Calculated properties

| Compound | Case | Theory | Remark | Layer-resolved ECoN averaged over both slab faces, cation layer 1 from the surface |
|---|---|---|---|---|
| isolated slab with 2 metal-atom layers built from bulk P21/c HfO<sub>2</sub> in the (001) orientation | with 2 × (O replaced by 2 F) on each face per 26 Å² cell | r²SCAN+rVV10 | not checked against measurements | 6.6 |